{"formula": "rearranged fluorinated β-Ga₂O₃(010) surface (terminal and bridging F) at an adsorbed HF coverage of 5.8 nm⁻²", "case": "lateral cell area of 1.37 nm²", "xc": "r2SCAN+rVV10", "remark": "a rebuilt layer, which a real surface needn't reach; from a provisional projection", "mean ICOHP of the intact back bonds to Ga before the modification (surface O bonded to 1 H of the added atoms) [eV]": -5.62, "mean ICOHP of the intact back bonds to Ga after the modification (surface O bonded to 1 H of the added atoms) [eV]": -5.49}